Simulation summary

- Cs₂ZnSnTe₄ [I4̄2m, No. 121], (100) face, slab thickness = 4.5 Å: DFT (r2SCAN) calculated band gap 1.77 eV
- SrLaNiO₄ [I4mm, No. 107]: DFT (PBEsol) (remark: doubtful) volume 12.6 A^3/atom
- MgY₂Pd₃Al₄ [P4̄m2, No. 115]: HISS DOS within ~0.4 eV of EF 0.445 states/eV per atom
- GeSi₆C [R3m, No. 160], (112̄0) face, slab thickness = 3.7 Å: DFT (PBEsol) surface energy per unit area 0.96 J/m2
- Pt₃TeS₄Se, 2D sheet: r²SCAN+rVV10 (remark: doubtful) IP 5.71 eV
- Mn4FeRh7Si4 [P-43m]: DFT (PBEsol) volumetric mass density 9.106 g/cc, mean nearest-neighbour (NN) spacing 2.512 Å, cell parameter a 5.868 Å, average distance between Fe and its 8 nearest neighbours 2.484 Å, average distance between Rh and its 8 nearest neighbours 2.550 Å
- PtCu3 [Pm-3m], Bi substituting for Pt, 1 in 8: r²SCAN+SOC (remark: doubtful: it includes the strain energy of another functional's geometry) energy of substitution 1.82 eV
- ramsdellite TiO₂ [Pnma, No. 62], Mg_Ti center, site fraction 1/8: AM05 (remark: doubtful: it includes the strain energy of another functional's geometry) energy of substitution 5.89 eV
- KNaTlPO₄ [I4̄, No. 82]: DFT (PBEsol) highest zone-center phonon frequency of the computed cell 962.2 1/cm
- Ba₃W₂O₉ [R3̄c, No. 167], Mg_W center, site fraction 1/4: DFT (r2SCAN) calculated width of the largest electronic gap close to EF 2.396 eV, calculated HOMO-LUMO gap 0.291 eV
- Sc2Ga3AlN6 [Cmmm], (010) surface, 19.2 Å film: DFT (r2SCAN) conduction band minimum below the vacuum level 3.06 eV
- Sn₂Nb₂O₇ [C2/m, No. 12]: hybrid DFT (HSE06) cell parameter a 8.013 Å, lattice constant b 7.365 Å, c lattice constant 5.427 Å, β (conventional cell) 94.44 deg
- CsNbP₂O₈ [C2/m, No. 12], N_O center (site 1 of 3), site fraction 1/24: DSH (remark: doubtful) calculated width of the largest electronic gap close to EF 4.293 eV
- Hf₂ZrTiAsS₇ [P1, No. 1], dopants close together: SevenNet-l3i5+D3(BJ) (machine-learned potential) (remark: doubtful) pairwise interaction energy ΔE_int (positive = repulsive) -0.824 eV
- GaGe₂Sb [I4̄2d, No. 122], V_Sb⁰ center, supercell size: 32 atoms: HSEsol DOS within ~0.4 eV of EF 0.149 states/eV per atom
- MgY₂HfO₆ [R3, No. 146], Se_O center (site 1 of 2), site fraction 1/24: GW (G₀W₀@r²SCAN) calculated width of the largest electronic gap close to EF 5.605 eV, calculated HOMO-LUMO gap 5.605 eV
- SrPd₂Al [R3̄m, No. 166]: optB88-vdW DOS within ~0.2 eV of EF 0.462 states/eV per atom, average Fermi velocity 6.261 10⁵ m/s
- Y₅Si₃ [I4/mcm, No. 140], V_Y⁰ center (8-fold site), 32-atom simulation cell, Y-rich chemical potentials: DFT (PBEsol) (remark: doubtful: it relaxed to a cell whose proportions differ from the given one's by over 8%) defect formation energy 1.94 eV
- Ru2Rh2Co5Pt [C2/m]: DFT (r2SCAN) DOS within ~0.4 eV of EF 1.056 states/eV per atom, spin polarization P close to the Fermi level -33.53 %, maximum site-projected spin moment 2.084 μB
- ordered CdSiAs₁.₅P₀.₅ [C2, No. 5]: hybrid DFT (HSE06) (remark: doubtful: it includes the strain energy of another functional's geometry) ΔHf -0.22 eV/atom
- ZrInSb2 [Amm2], (010) surface, 4.0 Å film: SCAN+rVV10 DOS within ~0.2 eV of EF 0.843 states/eV per atom
- Rb₂NbO₃F, (100)-cut slab, about 10 Å thick, with cesium in place of the outermost rubidium: optB88-vdW IP 3.83 eV
- Zr3FeAl3Si2 [P-62m], (10-10) surface, 11.4 Å film: DFT (r2SCAN) DOS within ~0.2 eV of EF 0.371 states/eV per atom
- LaY₃Au₄Ge₄ [C2/m, No. 12]: DFT (PBEsol) (remark: doubtful: the cell and its end members may not have kept one structure) energy of mixing ΔE_mix (reference states: LaAuGe and YAuGe, both in space group P63/mmc) -0.446 meV/atom